First-principles data

Task: estimate the r2SCAN+U result for MgNiSi2O6 [P21/c].
Answer: bulk modulus 128 GPa

Task: estimate the r2SCAN result for Cd4 Mn1 Pd5 [P2/m].
Answer: bulk modulus 130 GPa

Q: What does r2SCAN give for Sr12Pd12Ag12Zn8Ga [Pm-3m]?
A: The bulk modulus is 64 GPa.

Task: estimate the r2SCAN result for Al2 As4 Sn1 Zn1 [I-4].
Answer: bulk modulus 69 GPa